Simulation summary

gaseous CF3C≡CF, name: tetrafluoropropyne | PBE0-D3(BJ)//ωB97X-D3(BJ) | vertical ionization potential: 11.83 eV | adiabatic IP: 11.41 eV
the reaction BHCl2* → BHCl* + Cl* on Mo(110) | optB88-vdW//rev-vdW-DF2 (remark: not checked against measurements) | ΔE of reaction with adsorbates at infinite separation: -0.94 eV
diamond cubic Si in Fd-3m, Pd on Si's site, charge +1, spin 1/2, about C3v symmetry, nucleus: Si with 4 Si at 2.35 to 2.37 Å, 7.83 Å from the atom with the most spin, mean of 3 alike | HSE06 | Voronoi atomic spin population ρ: 0.012 electrons | local s-channel spin population (PAW-sphere projection): 0.001 electrons | spin-up minus spin-down p occupation in the atom's PAW sphere: 0.005 electrons
the gas-phase reaction HfF2Cl2 → HfFCl2 + F | a collision-limit estimate on CCSD(T)//PBE0-D3(BJ) (remark: not checked against measurements) | log10 of an upper bound on the high-pressure rate constant in s⁻¹ at 200 °C: -56.5 | log10 of an upper bound on the high-pressure rate constant in s⁻¹ at 300 °C: -43.7 | log10 of an upper bound on the high-pressure rate constant in s⁻¹ at 400 °C: -34.7
C in Fd-3m, B on C's site next to a vacancy of C, charge +1, atom: B with 3 C at 1.54 Å, part of the defect | r2SCAN ΔSCF (remark: such values missed their lab check, which had only other elements) | initial-state contribution to the B 1s core-level shift relative to substitutional B on the C site in charge state -1: 3.65 eV
(101) surface of α-cristobalite SiO2 with a single-silanol density of 4.9 nm⁻², N atom (in C12H31AlN3; bonded to 2 C and Al; accepting an H bond from O) of reacted Al(NEt2)3 (turned into C12H31AlN3 (with H from the slab, on O)), adsorption density 0.61 nm⁻² | r2SCAN+rVV10 (remark: other products may be lower) | shortest N–C bond length: 1.47 Å | distance from N to its farthest bonded C neighbor: 1.48 Å | bond length d(N-Al): 1.86 Å | d(H···A) of the H-bond accepted from O: 1.61 Å | vertical distance above the highest heavy atom of the adsorbate-free surface: 2.0 Å
SiH2CH3(ads) → SiHCH3(ads) + H(ads) on Si-terminated TaSi2(10-12) | harmonic transition-state theory on RPBE//rev-vdW-DF2 (remark: the surface itself rearranges; further bonds break past the saddle) | 300 °C reverse rate constant per site at unit coverages, log10(k/s⁻¹): 10.2
a-InZnO (In:Zn = 5:1), In atom (neighbours O at 2.15, 2.18, 2.19, 2.23, 2.29 and 2.45 Å; nearest metal Zn at 3.09 Å; 4.93 Å from the defect) at an O vacancy (charge +1; the missing O was bonded to 3 In; nearest metals In at 1.8 Å, In at 2.0 Å, In at 2.2 Å, In at 3.6 Å and In at 3.6 Å) | r²SCAN (remark: a learned potential made the glass; this form is never the stable one in HSE06) | l = 0 component of the spin population in the atom's PAW augmentation sphere: 0.001 electrons | on-site p spin magnetisation within the PAW radius: 0.001 electrons | d-orbital spin population in the atom's PAW sphere: 0.001 electrons
ZrO2 with the monoclinic P21/c structure and dual cation substitution by Gd (3.12%) and Ta (3.12%), zero pressure, one Zr30GdTaO64 SQS | r²SCAN (remark: not checked against measurements) | total energy relative to the ferroelectric orthorhombic phase (Pca21): -45.9 meV per formula unit
bare Ru(0001), reaction [C6H5N]H* + HfCp(NMe2)3 → [C6H5N]Hf(C5H5)(NMe2)2* + HNMe2 (HfCp(NMe2)3 = (cyclopentadienyl)tris(dimethylamido)hafnium) at a full inhibitor layer of aniline (bound by aniline → C6H6N* + ½ H2; 1.9 per nm²), 1.57 nm² cell | r2SCAN+rVV10 | shorter of the two H-N distances involved in the reaction at the transition state: 1.29 Å | longer active H-N distance in the transition state: 1.33 Å | shorter of the two Hf-N distances involved in the reaction at the transition state: 2.28 Å | longer active Hf-N distance in the transition state: 2.55 Å
W(110) (clean surface), reaction [C2H3O2]* + Mo(C6H6)2 → [C2H3O2]Mo(C6H6)* + C6H6 at a full inhibitor layer of acetic acid (bound by AcOH → C2H3O2* + ½ H2; 7.4 per nm²), surface cell area 1.48 nm², p = 10 Pa | transition-state theory on rev-vdW-DF2//r2SCAN+rVV10 (remark: not checked against measurements; a lower path may exist; a structure isn't fully relaxed; from a constrained structure, not a true saddle; with estimated vibrations) | log10 of the reaction probability per surface collision at 250 °C: -24.4
the aqueous equilibrium [WO(C6H4O2)(OH)2(H2O)] ⇌ [WO2(C6H4O2)(OH)(H2O)]⁻ + H⁺, ligand, in any protonation state: catecholate | ωB97M-V/SMD//B3LYP-D4 with 12 explicit outer waters (remark: this method missed its lab check; the method's mean absolute error on like measurements is 1.6 log units) | negative base-10 logarithm of the acid dissociation constant at 25 °C: 1.1 | ΔrG° at 25 °C: 6.5 kJ mol⁻¹
beta-silicon nitride, P replacing Si paired with O replacing N, charge -2, on the N site with 3 Si at 1.73 Å, atom: P with 2 N at 1.79 to 1.80 Å and 1 Si at 2.22 Å, part of the defect | HSE06 ΔSCF on r2SCAN geometries (remark: such values missed their lab check, which had only other elements) | P 2p core-level binding energy shift relative to substitutional P on the Si site in charge state +1: -6.62 eV
amorphous InGaZnO_x (In/Ga/Zn molar ratio 1/1/2), In atom (with a share of the trapped electrons; neighbours O at 2.08, 2.26, 2.32 and 2.40 Å; nearest metal Zn at 2.64 Å; 3.47 Å from the defect) at interstitial H (charge -1; as a hydroxyl; nearest metals Zn at 2.3 Å, Zn at 2.4 Å, In at 2.5 Å, Ga at 2.6 Å and Ga at 2.8 Å) | r²SCAN (remark: such values missed their lab check, which had only other elements; a learned potential made the glass; it may ionize in a larger cell; metals trap two of the electrons, and in HSE06 such forms are almost never as stable as charge +1) | ¹¹⁵In NQCC (C_Q): -407 MHz | η (EFG): 0.51
one Co atom on free-standing monolayer 1T-HfSe2 with two Se vacancies, one in each face and as close as they can be, where it lands | r2SCAN+rVV10 | Bader partial charge of cobalt: -0.80 e | d_min(Co–Se): 2.37 Å | d_min(Co–Hf): 2.47 Å
Mg impurity at the fcc Cu Σ9[1-10](111)/(-1-15) asymmetric tilt grain boundary, 1.00 nm² per solute atom | RPBE (remark: only its sign in r2SCAN was checked against measurements) | Rice-Wang embrittlement energy per solute atom, signed negative for embrittlers and positive for cohesion enhancers, solute at its lowest-energy site on either fracture surface: -0.12 eV